Calculated properties

When the dissociation equilibrium [Bi(C5H7O2)(H2O)6]²⁺ ⇄ H⁺ + [Bi(C5H7O2)(OH)(H2O)2]⁺ + 3 H2O in aqueous medium (ligand, in any protonation state: acetylacetonate) is calculated with PBE0-D3(BJ)/SMD//B3LYP-D4 with 12 explicit outer waters (remark: the same calculation in ωB97M-V/SMD missed its lab check; the method's mean absolute error on like measurements is 2.2 log units), the pKa at 25 °C is 0.0.
We ran HSE06 on C on O's site next to Zr on Hf's site in HfO2 in Pca21 (charge -1, spin 1/2, on the O site with 4 Hf at a mean 2.18 Å, about C1 symmetry, nucleus: O with 3 Hf at 2.08 to 2.12 Å, 4.26 Å from the atom with the most spin) (remark: this charge is never the stable one; the electron may be partly the host's own) and found that its principal ¹⁷O hyperfine value (smallest in size) is -7.20 MHz, its principal ¹⁷O hyperfine value (middle in size) is -7.23 MHz, its principal ¹⁷O hyperfine value (largest in size) is -15.6 MHz and its core-polarization part of the isotropic ¹⁷O hyperfine coupling is 2.17 MHz.